DFT results

## Zr$_7$P$_4$ (space group C2/m), crystal structure from r²SCAN, cell edges b, c, a in order of increasing length
LAK + Boltzmann transport with a constant mean free path results
remark: the same calculation in r2SCAN missed its lab check; the mean Hall coefficient's sign depends on the scattering that is assumed; so anisotropic that a polycrystal's value can lie far from the mean
ordinary weak-field Hall coefficient at 295 K (negative if electron-like) (averaged over directions): -0.952 ×10⁻¹⁰ m³/C

## SrCu$_2$Ga (space group R$\bar{3}$m), r²SCAN geometry
r2SCAN + spin-orbit coupling + Boltzmann transport with a constant mean free path results
remark: the same calculation in r2SCAN missed its lab check; the mean Hall coefficient's sign depends on the scattering that is assumed; so anisotropic that a polycrystal's value can lie far from the mean
ordinary weak-field Hall coefficient at 295 K (negative if electron-like) (field along a): 0.621 ×10⁻¹⁰ m³/C
ordinary weak-field Hall coefficient at 295 K (negative if electron-like) (field along c): 2.17 ×10⁻¹⁰ m³/C
ordinary weak-field Hall coefficient at 295 K (negative if electron-like) (averaged over directions): 1.14 ×10⁻¹⁰ m³/C

## WAl12 (space group Im-3), r2SCAN structure
PBEsol + Boltzmann transport with a constant relaxation time results
remark: the same calculation in r2SCAN missed its lab check on Hall coefficients for a constant mean free path
ordinary weak-field Hall coefficient at 295 K (negative if electron-like): -5.67 ×10⁻¹⁰ m³/C

## SrPtGe$_3$ (space group I4mm), r²SCAN geometry
r2SCAN + spin-orbit coupling + Boltzmann transport with a constant mean free path results
remark: the same calculation in r2SCAN missed its lab check
ordinary weak-field Hall coefficient at 295 K (negative if electron-like) (field along a): 0.242 ×10⁻¹⁰ m³/C
ordinary weak-field Hall coefficient at 295 K (negative if electron-like) (field along c): 3.62 ×10⁻¹⁰ m³/C
ordinary weak-field Hall coefficient at 295 K (negative if electron-like) (averaged over directions): 1.37 ×10⁻¹⁰ m³/C

## Au2InGa2 (space group P63/mmc), r2SCAN structure
HSE06 + Boltzmann transport with a constant relaxation time results
remark: the same calculation in r2SCAN missed its lab check on Hall coefficients for a constant mean free path
ordinary weak-field Hall coefficient at 295 K (negative if electron-like) (field along a): 0.058 ×10⁻¹⁰ m³/C
ordinary weak-field Hall coefficient at 295 K (negative if electron-like) (field along c): 1.58 ×10⁻¹⁰ m³/C
ordinary weak-field Hall coefficient at 295 K (negative if electron-like) (averaged over directions): 0.566 ×10⁻¹⁰ m³/C

## BaPtCd$_2$ (space group Cmcm), r2SCAN cell and atomic positions, with b > c > a
LAK + Boltzmann transport with a constant relaxation time results
remark: the same calculation in r2SCAN missed its lab check on Hall coefficients for a constant mean free path; a component's sign depends on the scattering that is assumed; so anisotropic that a polycrystal's value can lie far from the mean
ordinary weak-field Hall coefficient at 295 K (negative if electron-like) (field along a): 4.01 ×10⁻¹⁰ m³/C
ordinary weak-field Hall coefficient at 295 K (negative if electron-like) (field along b): 3.11 ×10⁻¹⁰ m³/C
ordinary weak-field Hall coefficient at 295 K (negative if electron-like) (field along c): -0.312 ×10⁻¹⁰ m³/C
ordinary weak-field Hall coefficient at 295 K (negative if electron-like) (averaged over directions): 2.27 ×10⁻¹⁰ m³/C

## B2 PdIn, r²SCAN geometry
PBEsol + Boltzmann transport with a constant mean free path results
remark: the same calculation in r2SCAN missed its lab check
ordinary weak-field Hall coefficient at 295 K (negative if electron-like): 0.464 ×10⁻¹⁰ m³/C

## Re$_3$N (space group P$\bar{6}$m2), r²SCAN geometry
r2SCAN + Boltzmann transport with a constant mean free path results
remark: this method missed its lab check
ordinary weak-field Hall coefficient at 295 K (negative if electron-like) (field along a): 0.223 ×10⁻¹⁰ m³/C
ordinary weak-field Hall coefficient at 295 K (negative if electron-like) (field along c): -1.91 ×10⁻¹⁰ m³/C
ordinary weak-field Hall coefficient at 295 K (negative if electron-like) (averaged over directions): -0.487 ×10⁻¹⁰ m³/C

## LaIr$_2$Ge$_2$ (space group P4/nmm), r²SCAN geometry
r2SCAN + spin-orbit coupling + Boltzmann transport with a constant relaxation time results
remark: the same calculation in r2SCAN missed its lab check on Hall coefficients for a constant mean free path; a component's sign depends on the scattering that is assumed; so anisotropic that a polycrystal's value can lie far from the mean
ordinary weak-field Hall coefficient at 295 K (negative if electron-like) (field along a): 5.18 ×10⁻¹⁰ m³/C
ordinary weak-field Hall coefficient at 295 K (negative if electron-like) (field along c): -0.867 ×10⁻¹⁰ m³/C
ordinary weak-field Hall coefficient at 295 K (negative if electron-like) (averaged over directions): 3.17 ×10⁻¹⁰ m³/C

## SrPdIn$_4$ (space group Cmcm), r2SCAN cell and atomic positions, with b > c > a
r2SCAN + spin-orbit coupling + Boltzmann transport with a constant mean free path results
remark: the same calculation in r2SCAN missed its lab check; a component's sign depends on the scattering that is assumed
ordinary weak-field Hall coefficient at 295 K (negative if electron-like) (field along a): 0.867 ×10⁻¹⁰ m³/C
ordinary weak-field Hall coefficient at 295 K (negative if electron-like) (field along b): 0.788 ×10⁻¹⁰ m³/C
ordinary weak-field Hall coefficient at 295 K (negative if electron-like) (field along c): 1.57 ×10⁻¹⁰ m³/C
ordinary weak-field Hall coefficient at 295 K (negative if electron-like) (averaged over directions): 1.07 ×10⁻¹⁰ m³/C

## HfRe$_2$ (space group P6$_3$/mmc), r²SCAN geometry
r2SCAN + spin-orbit coupling + Boltzmann transport with a constant relaxation time results
remark: the same calculation in r2SCAN missed its lab check on Hall coefficients for a constant mean free path
ordinary weak-field Hall coefficient at 295 K (negative if electron-like) (field along a): -0.812 ×10⁻¹⁰ m³/C
ordinary weak-field Hall coefficient at 295 K (negative if electron-like) (field along c): 3.23 ×10⁻¹⁰ m³/C
ordinary weak-field Hall coefficient at 295 K (negative if electron-like) (averaged over directions): 0.535 ×10⁻¹⁰ m³/C

## BaAu2 (space group P6/mmm), r2SCAN structure
r2SCAN + Boltzmann transport with a constant relaxation time results
remark: this method missed its lab check on Hall coefficients for a constant mean free path
ordinary weak-field Hall coefficient at 295 K (negative if electron-like) (field along a): -5.06 ×10⁻¹⁰ m³/C
ordinary weak-field Hall coefficient at 295 K (negative if electron-like) (field along c): -1.60 ×10⁻¹⁰ m³/C
ordinary weak-field Hall coefficient at 295 K (negative if electron-like) (averaged over directions): -3.91 ×10⁻¹⁰ m³/C

## AuBe5-type LuCu$_5$, r²SCAN geometry
r2SCAN + Boltzmann transport with a constant relaxation time results
remark: this method missed its lab check on Hall coefficients for a constant mean free path
ordinary weak-field Hall coefficient at 295 K (negative if electron-like): 1.98 ×10⁻¹⁰ m³/C

## TaNiP$_2$ (space group Pnma), r2SCAN-relaxed structure, b < a < c
LAK + Boltzmann transport with a constant mean free path results
remark: the same calculation in r2SCAN missed its lab check
ordinary weak-field Hall coefficient at 295 K (negative if electron-like) (field along a): 11.6 ×10⁻¹⁰ m³/C
ordinary weak-field Hall coefficient at 295 K (negative if electron-like) (field along b): 3.81 ×10⁻¹⁰ m³/C
ordinary weak-field Hall coefficient at 295 K (negative if electron-like) (field along c): 2.50 ×10⁻¹⁰ m³/C
ordinary weak-field Hall coefficient at 295 K (negative if electron-like) (averaged over directions): 5.97 ×10⁻¹⁰ m³/C

## Li2AgIn (space group F-43m), r2SCAN structure
r2SCAN + Boltzmann transport with a constant mean free path results
remark: this method missed its lab check
ordinary weak-field Hall coefficient at 295 K (negative if electron-like): 0.664 ×10⁻¹⁰ m³/C

## zirconium monotelluride (ZrTe) (space group P$\bar{6}$m2), r²SCAN geometry
LAK + Boltzmann transport with a constant mean free path results
remark: the same calculation in r2SCAN missed its lab check; its Fermi surface is small, so slight doping could change this greatly; a component's sign depends on the scattering that is assumed
ordinary weak-field Hall coefficient at 295 K (negative if electron-like) (field along a): 153 ×10⁻¹⁰ m³/C
ordinary weak-field Hall coefficient at 295 K (negative if electron-like) (field along c): 0.026 ×10⁻¹⁰ m³/C
ordinary weak-field Hall coefficient at 295 K (negative if electron-like) (averaged over directions): 102 ×10⁻¹⁰ m³/C

## YNi$_{12}$B$_6$ (space group R$\bar{3}$m), r²SCAN geometry
PBEsol + Boltzmann transport with a constant relaxation time results
remark: the same calculation in r2SCAN missed its lab check on Hall coefficients for a constant mean free path
ordinary weak-field Hall coefficient at 295 K (negative if electron-like) (field along a): -0.869 ×10⁻¹⁰ m³/C
ordinary weak-field Hall coefficient at 295 K (negative if electron-like) (field along c): 1.54 ×10⁻¹⁰ m³/C
ordinary weak-field Hall coefficient at 295 K (negative if electron-like) (averaged over directions): -0.067 ×10⁻¹⁰ m³/C

## Sr$_3$Tl$_5$ (space group Cmcm), r2SCAN-relaxed structure, b < a < c
r2SCAN + Boltzmann transport with a constant mean free path results
remark: this method missed its lab check; a component's sign depends on the scattering that is assumed
ordinary weak-field Hall coefficient at 295 K (negative if electron-like) (field along a): -2.74 ×10⁻¹⁰ m³/C
ordinary weak-field Hall coefficient at 295 K (negative if electron-like) (field along b): -6.55 ×10⁻¹⁰ m³/C
ordinary weak-field Hall coefficient at 295 K (negative if electron-like) (field along c): 0.459 ×10⁻¹⁰ m³/C
ordinary weak-field Hall coefficient at 295 K (negative if electron-like) (averaged over directions): -2.94 ×10⁻¹⁰ m³/C

## Ru2P (space group Pnma), r2SCAN structure, axes b < a < c
PBEsol + Boltzmann transport with a constant mean free path results
remark: the same calculation in r2SCAN missed its lab check; a component's sign depends on the scattering that is assumed
ordinary weak-field Hall coefficient at 295 K (negative if electron-like) (field along a): 0.928 ×10⁻¹⁰ m³/C
ordinary weak-field Hall coefficient at 295 K (negative if electron-like) (field along b): -6.76 ×10⁻¹⁰ m³/C
ordinary weak-field Hall coefficient at 295 K (negative if electron-like) (field along c): 0.054 ×10⁻¹⁰ m³/C
ordinary weak-field Hall coefficient at 295 K (negative if electron-like) (averaged over directions): -1.93 ×10⁻¹⁰ m³/C

## SrNbO$_3$ (space group Pnma), r2SCAN cell and atomic positions, with b > c > a
r2SCAN + Boltzmann transport with a constant mean free path results
remark: this method missed its lab check
ordinary weak-field Hall coefficient at 295 K (negative if electron-like) (field along a): -3.07 ×10⁻¹⁰ m³/C
ordinary weak-field Hall coefficient at 295 K (negative if electron-like) (field along b): -3.12 ×10⁻¹⁰ m³/C
ordinary weak-field Hall coefficient at 295 K (negative if electron-like) (field along c): -3.04 ×10⁻¹⁰ m³/C
ordinary weak-field Hall coefficient at 295 K (negative if electron-like) (averaged over directions): -3.08 ×10⁻¹⁰ m³/C

## Chevrel-phase NaMo$_6$Se$_8$, r²SCAN geometry
r2SCAN + spin-orbit coupling + Boltzmann transport with a constant relaxation time results
remark: the same calculation in r2SCAN missed its lab check on Hall coefficients for a constant mean free path
ordinary weak-field Hall coefficient at 295 K (negative if electron-like) (field along a): 16.6 ×10⁻¹⁰ m³/C
ordinary weak-field Hall coefficient at 295 K (negative if electron-like) (field along c): 9.84 ×10⁻¹⁰ m³/C
ordinary weak-field Hall coefficient at 295 K (negative if electron-like) (averaged over directions): 14.3 ×10⁻¹⁰ m³/C

## Ca$_7$Ni$_4$Sn$_{13}$ (space group P4/m), r²SCAN geometry
r2SCAN + spin-orbit coupling + Boltzmann transport with a constant mean free path results
remark: the same calculation in r2SCAN missed its lab check; so anisotropic that a polycrystal's value can lie far from the mean
ordinary weak-field Hall coefficient at 295 K (negative if electron-like) (field along a): 3.00 ×10⁻¹⁰ m³/C
ordinary weak-field Hall coefficient at 295 K (negative if electron-like) (field along c): 30.5 ×10⁻¹⁰ m³/C
ordinary weak-field Hall coefficient at 295 K (negative if electron-like) (averaged over directions): 12.2 ×10⁻¹⁰ m³/C

## KHg2-type SrAl$_2$, r2SCAN cell and atomic positions, with b > c > a
r2SCAN + Boltzmann transport with a constant relaxation time results
remark: this method missed its lab check on Hall coefficients for a constant mean free path; a component's sign depends on the scattering that is assumed; so anisotropic that a polycrystal's value can lie far from the mean
ordinary weak-field Hall coefficient at 295 K (negative if electron-like) (field along a): 6.71 ×10⁻¹⁰ m³/C
ordinary weak-field Hall coefficient at 295 K (negative if electron-like) (field along b): 21.9 ×10⁻¹⁰ m³/C
ordinary weak-field Hall coefficient at 295 K (negative if electron-like) (field along c): 9.16 ×10⁻¹⁰ m³/C
ordinary weak-field Hall coefficient at 295 K (negative if electron-like) (averaged over directions): 12.6 ×10⁻¹⁰ m³/C

## Ca$_5$Ir (space group Pnma), DFT-r2SCAN optimised structure, c$_0$ < a$_0$ < b$_0$
r2SCAN + Boltzmann transport with a constant mean free path results
remark: this method missed its lab check
ordinary weak-field Hall coefficient at 295 K (negative if electron-like) (field along a): -8.45 ×10⁻¹⁰ m³/C
ordinary weak-field Hall coefficient at 295 K (negative if electron-like) (field along b): -5.85 ×10⁻¹⁰ m³/C
ordinary weak-field Hall coefficient at 295 K (negative if electron-like) (field along c): -6.04 ×10⁻¹⁰ m³/C
ordinary weak-field Hall coefficient at 295 K (negative if electron-like) (averaged over directions): -6.78 ×10⁻¹⁰ m³/C

## Ca$_4$Ni$_4$Ge$_3$ (space group Cmcm), r2SCAN-relaxed structure, a < b < c
LAK + Boltzmann transport with a constant mean free path results
remark: the same calculation in r2SCAN missed its lab check; so anisotropic that a polycrystal's value can lie far from the mean
ordinary weak-field Hall coefficient at 295 K (negative if electron-like) (field along a): -27.3 ×10⁻¹⁰ m³/C
ordinary weak-field Hall coefficient at 295 K (negative if electron-like) (field along b): 0.238 ×10⁻¹⁰ m³/C
ordinary weak-field Hall coefficient at 295 K (negative if electron-like) (field along c): 6.79 ×10⁻¹⁰ m³/C
ordinary weak-field Hall coefficient at 295 K (negative if electron-like) (averaged over directions): -6.76 ×10⁻¹⁰ m³/C

## CsCl-type TiRe, r²SCAN geometry
HSE06 + Boltzmann transport with a constant relaxation time results
remark: the same calculation in r2SCAN missed its lab check on Hall coefficients for a constant mean free path
ordinary weak-field Hall coefficient at 295 K (negative if electron-like): 1.33 ×10⁻¹⁰ m³/C

## MgNi3B2 (space group P6422), r2SCAN structure
LAK + Boltzmann transport with a constant mean free path results
remark: the same calculation in r2SCAN missed its lab check; so anisotropic that a polycrystal's value can lie far from the mean
ordinary weak-field Hall coefficient at 295 K (negative if electron-like) (field along a): 20.9 ×10⁻¹⁰ m³/C
ordinary weak-field Hall coefficient at 295 K (negative if electron-like) (field along c): -9.13 ×10⁻¹⁰ m³/C
ordinary weak-field Hall coefficient at 295 K (negative if electron-like) (averaged over directions): 10.9 ×10⁻¹⁰ m³/C

## pyrite-type rhodium diselenide, r²SCAN geometry
LAK + Boltzmann transport with a constant mean free path results
remark: the same calculation in r2SCAN missed its lab check
ordinary weak-field Hall coefficient at 295 K (negative if electron-like): -2.38 ×10⁻¹⁰ m³/C

## Hf$_3$As$_2$ (space group Pnma), crystal structure from r²SCAN, cell edges b, c, a in order of increasing length
r2SCAN + spin-orbit coupling + Boltzmann transport with a constant mean free path results
remark: the same calculation in r2SCAN missed its lab check
ordinary weak-field Hall coefficient at 295 K (negative if electron-like) (field along a): -6.81 ×10⁻¹⁰ m³/C
ordinary weak-field Hall coefficient at 295 K (negative if electron-like) (field along b): -26.9 ×10⁻¹⁰ m³/C
ordinary weak-field Hall coefficient at 295 K (negative if electron-like) (field along c): -1.28 ×10⁻¹⁰ m³/C
ordinary weak-field Hall coefficient at 295 K (negative if electron-like) (averaged over directions): -11.7 ×10⁻¹⁰ m³/C

## C15 TaBe$_2$, r²SCAN geometry
r2SCAN + spin-orbit coupling + Boltzmann transport with a constant mean free path results
remark: the same calculation in r2SCAN missed its lab check; the mean Hall coefficient's sign depends on the scattering that is assumed
ordinary weak-field Hall coefficient at 295 K (negative if electron-like): -1.14 ×10⁻¹⁰ m³/C

## Pd$_3$Te$_2$ (space group Cmcm), r2SCAN cell and atomic positions, with b > c > a
r2SCAN + Boltzmann transport with a constant mean free path results
remark: this method missed its lab check; a component's sign depends on the scattering that is assumed; so anisotropic that a polycrystal's value can lie far from the mean
ordinary weak-field Hall coefficient at 295 K (negative if electron-like) (field along a): 2.67 ×10⁻¹⁰ m³/C
ordinary weak-field Hall coefficient at 295 K (negative if electron-like) (field along b): 0.779 ×10⁻¹⁰ m³/C
ordinary weak-field Hall coefficient at 295 K (negative if electron-like) (field along c): 1.64 ×10⁻¹⁰ m³/C
ordinary weak-field Hall coefficient at 295 K (negative if electron-like) (averaged over directions): 1.70 ×10⁻¹⁰ m³/C

## Ti$_5$Al$_2$C$_3$ MAX phase, r²SCAN geometry
HSE06 + Boltzmann transport with a constant mean free path results
remark: the same calculation in r2SCAN missed its lab check; so anisotropic that a polycrystal's value can lie far from the mean
ordinary weak-field Hall coefficient at 295 K (negative if electron-like) (field along a): -4.64 ×10⁻¹⁰ m³/C
ordinary weak-field Hall coefficient at 295 K (negative if electron-like) (field along c): 3.08 ×10⁻¹⁰ m³/C
ordinary weak-field Hall coefficient at 295 K (negative if electron-like) (averaged over directions): -2.07 ×10⁻¹⁰ m³/C